First-principles data

According to rev-vdW-DF2, the reaction CH3C(C)CC(CH)CH2* → CH2C(C)CC(CH)CH2* + H* on Ru(10-15) (remark: not checked against measurements) has a ΔEr (each adsorbed species calculated separately) of -0.38 eV.
According to rev-vdW-DF2//r2SCAN+rVV10, the reaction SiH3* → SiH2* + H* (decomposition of an adsorbed fragment; the group's H moves to a surface Si atom that is bonded to its site, and its Si atom bonds to a surface Si atom that is bonded to its site) at neighbouring atoms of two dimers in one row (Si-SiH3 and Si-H) on otherwise clean Si(001)-(2×1) surface (surface cell area 2.36 nm²) (remark: not checked against measurements) has a ΔEr to the product at the lowest-energy site found of -0.91 eV.
According to optB88-vdW//r2SCAN+rVV10, the reaction MoOCl4 → MoOCl3* + Cl* at a full inhibitor layer of acetic acid (bound by AcOH → C2H3O2* + ½ H2; 7.4 per nm²), less one molecule per cell, on bare (110) face of tungsten (1.48 nm² surface unit cell) (remark: not checked against measurements; a product has no bond to the surface, and might desorb; the inhibitors move aside, over an unknown barrier) has a reaction energy to the adsorbed products, relative to the separated reactants of -1.62 eV.
At the r2SCAN+rVV10 level, the reaction Si-O + H2 → Si-H + H-O of one molecule with one Si-O bond in amorphous SiO2 with one OH group to six Si (modelled as Si36O75H6) (at one 1.61 Å bond picked as typical, with the attacked Si bonded to 4 O, and the leaving O to 2 Si at an angle of 134° to the bond) (remark: this method missed its lab check on reaction energies; the glass is a bond-switching model) shows a reaction energy relative to the gas-phase molecule and the pristine glass (negative = exothermic) of 1.48 eV.
At the RPBE//rev-vdW-DF2 level, CH₃CH₂C(O)CHCHCCHCH* + O* → CH₃CH₂C(O)CCHCCHCH* + OH* on Mo(110) (remark: not checked against measurements) shows a ΔEr (each adsorbed species calculated separately) of 0.59 eV.
At the rev-vdW-DF2 level, the splitting of surface-bound CH₃CH into surface-bound CH₃C and one hydrogen adatom on the molybdenum/silicon-terminated (110) face of tetragonal MoSi₂ (remark: not checked against measurements) shows a ΔEr (each adsorbed species calculated separately) of -0.46 eV.
At the RPBE//rev-vdW-DF2 level, Al–ligand bond cleavage in Al(N(CH₃)₂)2* yielding Al(N(CH₃)₂)* and N(CH₃)₂* on the Al/Ir-terminated IrAl(110) slab (remark: this method puts whole depositions too far uphill) shows a ΔEr (each adsorbed species calculated separately) of 0.31 eV.
According to rev-vdW-DF2 on r2SCAN+rVV10 geometries, the reaction Si-H + H2O → Si-OH + H2 of one molecule with one Si-H bond in hydrogenated amorphous silicon nitride (SiN:H) with 20% H (modelled as Si44N62H26) (at one 1.48 Å bond picked as typical, with the attacked Si bonded to H at 1.48, N at 1.74, N at 1.75 and N at 1.78 Å, and the leaving H to 1 Si) (remark: the same calculation in r2SCAN+rVV10 missed its lab check on reaction energies; the glass is a bond-switching model) has an energy of reaction (referenced to the free gas and pristine glass, with the byproduct desorbed to the gas phase, negative when favorable) of -1.06 eV.
According to HSE06-D3(BJ)//r2SCAN+rVV10, the reaction [C2H5O]* + Mo(NtBu)2(NMe2)2 → NMe2* + [C2H5O]Mo(NtBu)2(NMe2) (Mo(NtBu)2(NMe2)2 = bis(tert-butylimido)bis(dimethylamido)molybdenum) at a full inhibitor layer of ethanol (bound by EtOH + OH* → C2H5O* + H2O; 5.4 per nm²), less one molecule per cell, on amorphous Al₂O₃ film surface with an areal OH density of 7.2/nm² (1.11 nm² surface unit cell) (remark: not checked against measurements; one patch of a glass that a learned potential made; the slab has a lower form) has an overall reaction energy, separated reactants to separated products of 0.40 eV.
According to rev-vdW-DF2//r2SCAN+rVV10, the etch step (*O)2Si(CH3)2 + HF(g) + HF(g) → (*O)2SiF(CH3) + CH4(g) + HF(g) (HF replacing CH3, with a second HF as the proton's relay) on a-SiO₂ with 4.1 Si-CH₃ groups/nm² (cleavage of the 1.85 Å bond of the Si initially coordinated by O at 1.64 and 1.65 Å and C at 1.84 and 1.85 Å, cell area 1.45 nm²) (remark: not checked against measurements; may include the release of crowding strain; one patch of a glass that a learned potential made; one site of one small amorphous model) has an overall reaction energy (isolated reactants to isolated products) of -1.52 eV and a relative energy of the adsorbed product state (separated reactants = 0) of -2.03 eV.
According to RPBE//rev-vdW-DF2, the elementary step BHCl₂* + * → BHCl* + Cl* on Cu(111) (remark: not checked against measurements) has a ΔEr (each adsorbed species calculated separately) of -0.12 eV.
According to r2SCAN on r2SCAN+rVV10 geometries, the reaction Si-N + HF → Si-F + H-N of one molecule with one Si-N bond in glassy Si₃N₄ (single typical site: bond length 1.74 Å, Si under attack with 4 N neighbors, departing N with 3 Si neighbors and angles to the bond of 93° and 145°) (remark: the same calculation in r2SCAN+rVV10 missed its lab check on reaction energies; a learned potential made the glass; the molecule splits at another bond first; the attacked bond doesn't fully break) has a reaction energy relative to the gas-phase molecule and the pristine glass (negative = exothermic) of 0.23 eV.